Task: estimate the HSE06 hybrid DFT result for Pb7S5Se2 [No. 2].
Answer: heat of formation -0.58 eV per atom

Task: estimate the HSE06 hybrid DFT result for Hf2Zr3N4 [No. 164] (remark: doubtful: it includes the strain energy of another functional's geometry).
Answer: heat of formation -1.65 eV per atom

Task: estimate the HSE06+D3(BJ) result for HfTiSnS6 [No. 146] (remark: doubtful: it includes the strain energy of another functional's geometry).
Answer: heat of formation -1.26 eV per atom

Q: What does r2SCAN meta-GGA give for Zr3InC [No. 12]?
A: The heat of formation is -0.65 eV per atom.

Q: What does MACE-MPA-0 (machine-learned potential) give for ZrNbO4 [No. 12]?
A: The heat of formation is -2.99 eV per atom.

Task: estimate the rev-vdW-DF2 result for Hf5ZrS2Se10 [P1].
Answer: heat of formation -1.41 eV per atom

Task: estimate the r2SCAN+rVV10 result for ordered GaP0.5As0.5 [No. 166] (remark: doubtful: it includes the strain energy of another functional's geometry).
Answer: heat of formation -0.30 eV per atom

Task: estimate the DFT-LDA result for La2PtNiZn4 [No. 38] (remark: doubtful: it includes the strain energy of another functional's geometry).
Answer: heat of formation -0.52 eV per atom